Simulation summary

Within DFT-r2SCAN, calcium manganese iron carbide (CaMnFeC2) in Fdd2 (remark: doubtful: it includes the strain energy of another functional's geometry) is found to have a ΔEf of -0.08 eV/atom.
Within vdW-DF2, strontium thioaluminate (SrAl2S4) in Cccm is found to have a ΔEf of -1.90 eV/atom.
the Mn-Ir-Pt-Sn compound Mn4IrPt3Sn4 in P-43m was studied in PET-OMat-S (machine-learned potential), where its ΔEf equals -0.29 eV/atom.
Within DFT (LDA), Hf2ZrRu3Ge2Si in Amm2 (remark: doubtful: it includes the strain energy of another functional's geometry) is found to have a ΔEf of -0.89 eV/atom.
the Cr-Rh compound CrRh2 in I4/mmm was studied in vdW-DF-C09 (remark: doubtful: it includes the strain energy of another functional's geometry), where its ΔEf equals -0.09 eV/atom.
Within DFT-HSE06, Ag2CuAsO4 in P1 is found to have a ΔEf of -0.71 eV/atom.
Within DFT (LDA), calcium silver gallium germanide (Ca2AgGa3Ge4) in P-4m2 (remark: doubtful: it includes the strain energy of another functional's geometry) is found to have a ΔEf of -0.28 eV/atom.
the Ti-Ga compound Ti2Ga3 in P4/m was studied in PET-OMat-S (machine-learned potential), where its ΔEf equals -0.46 eV/atom.
As measured, NaCN (Fm-3m) has a formation enthalpy of -0.302 eV/atom (298 K). sodium cyanide (NaCN) in Pnma was studied in DFT-PBEsol, where its ΔEf equals -0.11 eV/atom.
the Co-Pd-Ni compound CoPd4Ni4 in I4/mmm was studied in DFT-HSE06 (remark: doubtful: it includes the strain energy of another functional's geometry), where its ΔEf equals -0.24 eV/atom.
HfTiCrIr in I4/mmm was studied in optPBE-vdW, where its ΔEf equals -0.50 eV/atom.
Within DFT-r2SCAN, cesium rubidium silver phosphide (CsRbAgP) in Ama2 is found to have a ΔEf of -0.41 eV/atom.
PbBrI in P-62m was studied in DFT-r2SCAN, where its ΔEf equals -1.01 eV/atom.
Within PET-OMat-S (machine-learned potential), ordered Hf0.75Zr0.25TiGe in Amm2 is found to have a ΔEf of -0.69 eV/atom.
Within r2SCAN+rVV10, the Mn-Fe-Pt-Ni compound MnFePt2Ni8 in C2/m is found to have a ΔEf of -0.18 eV/atom.
magnesium vanadium iodide (MgVI4) in P2/m was studied in DFT (LDA) (remark: doubtful: it includes the strain energy of another functional's geometry), where its ΔEf equals -1.04 eV/atom.
Within DFT-r2SCAN, ordered CuAl0.5In0.25Ga0.25O2 in C2/m is found to have a ΔEf of -1.80 eV/atom.
Within DFT-r2SCAN, titanium nitride (Ti6N) in P-31m is found to have a ΔEf of -0.62 eV/atom.
Ta2VIr3Rh3Co3 in P-1 was studied in DFT-PBEsol, where its ΔEf equals -0.45 eV/atom.
Within DFT-PBEsol, molybdenum zinc indium fluoride (MoZnInF6) in P312 is found to have a ΔEf of -2.06 eV/atom.
Within DFT-HSE06, ordered Zr0.5Ti0.5NbN2 in P3m1 (remark: doubtful: it includes the strain energy of another functional's geometry) is found to have a ΔEf of -1.48 eV/atom.
Cs2LiAgBr2Cl2 in Pmm2 was studied in r2SCAN+D3(BJ), where its ΔEf equals -1.78 eV/atom.
Within SevenNet-l3i5 (machine-learned potential), the La-Ir-Ru-Ni compound La2IrRu2Ni in C2/m is found to have a ΔEf of -0.37 eV/atom.
the Rh-Pt compound Rh2Pt7 in P-31m was studied in DFT-PBEsol, where its ΔEf equals 0.00 eV/atom.
Within DFT (LDA), lithium orthoniobate (Li3NbO4) in Pmn21 (remark: doubtful: it includes the strain energy of another functional's geometry) is found to have a ΔEf of -2.68 eV/atom.
Ga7N3As4 in R3 was studied in DFT-HSE06, where its ΔEf equals -0.31 eV/atom.
Within DFT (LDA), the Zr-Co-Pt compound ZrCoPt2 in I4/mmm (remark: doubtful: it includes the strain energy of another functional's geometry) is found to have a ΔEf of -0.71 eV/atom.
Within OFR2, the Pt-Au-Ag compound Pt2Au3Ag2 in C2/m (remark: doubtful: it includes the strain energy of another functional's geometry) is found to have a ΔEf of -0.04 eV/atom.
Y6AsSb5 in C2/m was studied in DFT-PBEsol, where its ΔEf equals -1.26 eV/atom.
A sheet of Hf3S5Te in P31m (1L nanosheet) was studied in PET-OMat-S+D3(BJ) (machine-learned potential), where its ΔEf equals -1.46 eV/atom.
magnesium molybdenum nitride (Mg3MoN4) in C2/m was studied in DFT-r2SCAN, where its ΔEf equals -0.97 eV/atom.
Within DFT-r2SCAN, the Ni-Cu-In compound Ni3Cu5In4 in P-3m1 is found to have a ΔEf of 0.00 eV/atom.